Computed values

compound; symmetry; system; theory; remark; result
CdAg3; P-6m2; -; DFT-LDA; -; formation energy -0.02 eV/atom
monoclinic In4Al2NSbAs4; Pm, #6; +1.5% [100] uniaxial strain, lateral dimensions fixed; r2SCAN meta-GGA; without LO-TO splitting; highest zone-center phonon 485 cm-1
tetragonal CrMn2Ni; P4/mmm, #123; -0.75% uniaxial strain parallel to [100]; PET-OMat-S (machine-learned potential); -; lowest optical phonon at the zone centre (negative if imaginary) 163.9 cm⁻¹
rhombohedral Al3B2As5; R3m, #160; ε_biax = -1.2% in the (10-10) plane; r2SCAN meta-GGA; without LO-TO splitting; highest zone-center phonon 679 cm-1